Computed values

Task: estimate the HSE06+D3(BJ) result for TlSeS (P2_1/c) (remark: doubtful: the cell's symmetry or starting geometry may have kept it from a lower structure).
Answer: calculated minimum vertical band gap 1.550 eV

Task: estimate the r²SCAN+rVV10 result for YCr2AlO6 (R3) (remark: doubtful).
Answer: CBM effective mass 1.83 m₀

Q: What does PET-OMat-S (machine-learned potential) give for Mg4SSe2Te (I-42m)?
A: The volume per atom is 27.6 A^3/atom.

Q: What does r2SCAN meta-GGA give for CaSr2AsPO8 (R3m)?
A: The E_onset (α = 10 μm⁻¹) is 6.488 eV, the spectral reflectance at 589 nm is 8.062 %, the refractive index n (λ = 589 nm) is 1.793, the optical constant k at λ = 589 nm is 0.000, the refractive index n (λ = 193 nm) is 2.253 and the optical constant k at λ = 193 nm is 0.138.

Q: What does r2SCAN meta-GGA give for Al4ScN5 (Immm) (-3.6% biaxial strain parallel to (001)) (remark: doubtful: two programs disagree under PBEsol)?
A: The elastic strain energy is 49.81 meV per atom.

Q: What does r2SCAN meta-GGA give for famatinite-type Cu3SbSe4 (uniaxial strain ε = +1% along [001])?
A: The mean ε_trans is -0.382 %.

Task: estimate the r2SCAN meta-GGA result for La2Ba2O5 (P2_1/c).
Answer: E_onset (α = 10 μm⁻¹) 4.834 eV, spectral reflectance at 589 nm 13.10 %, refractive index n (λ = 589 nm) 2.134, optical constant k at λ = 589 nm 0.000, refractive index n (λ = 193 nm) 2.400 and optical constant k at λ = 193 nm 1.193

Q: What does HSE06 hybrid DFT give for lead orthogermanate (Pnma)?
A: The calculated electronic band gap is 4.05 eV.